First-principles data

| crystal | space group | system | theory | remark | result |
|---|---|---|---|---|---|
| alpha-cristobalite SiO2 (101) surface carrying 4.9 × 10¹⁴ single silanols/cm² | - | band of the Si-O stretch of OH bonded to Si (mixed with the bend of OH bonded to Si; motion of the slab's own bonds; the higher in wavenumber of 2 such; one mode per cell) at the reacting site before the step O-SiMe3* + ZrCp(NMe2)3 → O-Zr(C5H5)(NMe2)2* + SiMe3(NMe2) (earlier: SiMe3(NMe2) binds at O-H and loses NMe2 as HNMe2), simulation cell of 1.6 nm² | rev-vdW-DF2 | - | mean internuclear distance r of the bonds taking part in the stretch 1.645 Å |
| pristine (0001) face of beta-Si3N4 | - | band of the N-C stretch of CH3 bonded to N (mixed with the N-C stretch of CH2 bonded to C and N; the higher in wavenumber of 2 such; one mode per cell) at the reacting site after the step Hf(NEtMe)4 → Hf(NEtMe)3* + NEtMe*, simulation cell of 1.5 nm² | r²SCAN+rVV10 | not checked against measurements; the product may have lower forms | infrared intensity I⊥ (per cell, field perpendicular to the surface plane) 24 km/mol |
| [TiCl4(OH)(H2O)]²⁻ in aqueous solution | - | octahedral, S = 1/2 | B3LYP-D4/C-PCM with no outer waters | - | length of the O–H bond to the most positive H atom 0.973 Å; zero-point energy correction 106.7 kJ/mol; coordination number of the Ti center 6 |
| wurtzite GaN | P63mc | K on Ga's site, charge +1, spin 3/2, about Cs symmetry, nucleus: Ga with 4 N at 1.92 to 1.94 Å, 1.94 Å from the atom with the most spin, mean of 4 alike | PBEsol on HSE06 geometries | a state with opposed spins is lower; the ground state is unsure; the isotropic part lacks core polarization | ⁶⁹Ga isotropic hyperfine coupling -24.4 MHz; axial hyperfine coupling constant b of ⁶⁹Ga (with A∥ = a + 2b) 0.68 MHz |
| ZrC | Fm-3m | Cd on C's site, rich limits set by the pure elements or spontaneous vacancies, ignoring other compounds | r²SCAN | not checked against measurements | dissolution energy of Cd from bulk Cd (Zr-rich) 4.04 eV; dissolution energy of Cd from bulk Cd (C-rich) 5.18 eV |
| aqueous reaction SiF2NH(SiH2NH) (ring cluster model of silicon nitride) + OH⁻ with Si–N cleavage at SiF2-NH | - | 3 extra explicit H2O, [etchant] = 1 M, associative pathway | ωB97M-V/SMD//B3LYP-D4 | this method missed its lab check; ωB97M-V's Si-N barriers are far below those from measured etch rates | largest free energy barrier at 25 °C measured from the reactants or any preceding minimum 36.7 kJ/mol; log10 of the per-bond transition state theory rate in s⁻¹ at 25 °C in 1 M etchant 6.4; Eyring log(k2/M⁻¹ s⁻¹) per bond at 25 °C and infinite dilution 6.4 |
| amorphous Ga-Zn oxide (Ga:Zn = 2:1) | - | Zn atom (bonded to 4 O; 3.36 Å from the defect) at interstitial H (charge -1; as a hydroxyl; nearest metals Zn at 2.3 Å, Ga at 2.5 Å, Ga at 3.1 Å, Zn at 3.4 Å and Ga at 3.4 Å) | HSE06 on r²SCAN geometries | such values missed their lab check; a learned potential made the glass; metals trap two of the electrons | ⁶⁷Zn quadrupolar coupling constant C_Q -24.8 MHz |
| GeO2 in the amorphous state | - | reaction Ge-O + HCl → Ge-Cl + H-O of one molecule with one Ge-O bond, in the product structure for one 1.75 Å bond of the attacked GeO4 unit, selected for low transition-state energy, the leaving O bridging 2 Ge at an angle of 119° | r²SCAN+rVV10 | a learned potential made the glass | QTAIM charge of the attacked Ge center 2.39 e; Bader charge on the leaving O atom -1.24 e; Bader charge on the Cl atom of the molecule -0.51 e; q_Bader(transferred H) 0.64 e |
| aqueous cleavage of the Si-H bond of SiH(CH3)2-H (a cluster model of hydrogen-rich SiC or SiCO) by HF | - | 3 additional explicit water molecules, 1 M etchant, direct pathway without adduct formation | ωB97M-V/SMD//B3LYP-D4 | this method missed its lab check | complexation free energy at 25 °C (reactant complex minus separated reactants) 31.4 kJ/mol; activation free energy ΔG‡ for Si–H scission with Si–F bond formation and 4 H transfers at 25 °C (referenced to infinitely separated reactants) 107.1 kJ/mol; Gibbs energy ΔG of the post-reactive complex relative to the reactants at infinite separation (25 °C) -65.4 kJ/mol |
| reaction Ru(EtCp)2* → Ru(cyclo[C(CHCH3)CHCHCHCH])(EtCp)* + H* on Al-terminated RuAl(100) precovered with 4.3 C2H5 per nm² | - | A = 1.61 nm² | harmonic transition-state theory on rev-vdW-DF2 | this method missed its lab check on clean surfaces' barriers; may be too fast, as any rise to the separated fragments isn't counted | log10 k_fwd (s⁻¹) at 200 °C -3.8; log10 k_fwd (s⁻¹) at 300 °C -1.0; log10 k_fwd (s⁻¹) at 400 °C 1.0; log10 of the reactive sticking coefficient at 300 °C, neglecting site blocking by the layer -14.3 |
| wurtzite aluminum nitride | - | Sc–C complex (Sc_Al–C_N), charge 0, spin 1/2, about C3v symmetry, nucleus: Al with 4 N at 1.88 to 1.89 Å, 4.24 Å from the atom with the most spin, mean of 6 alike | HSE06 | the isotropic part lacks core polarization | a_iso(²⁷Al) 0.55 MHz; ²⁷Al anisotropic hyperfine constant b (A∥ = a + 2b) 0.47 MHz |
| free-standing (101) slab of tetragonal (P42/nmc) HfO2 with 6 cation layers | - | indexed on a 3.6 × 3.6 × 5.2 Å cell, with 2 H2O taken up on each face, doped with 2 N for O and 1 O vacancy per 45 Å² cell, dopants in the second cation layer at the face with the lower vacuum level before doping | PBEsol on r²SCAN+rVV10 geometries | the same calculation in r2SCAN+rVV10 missed its lab check; includes the doped film's leaving its phase | dopant E_seg vs. mid-film position (favorable if negative) 0.026 eV per N |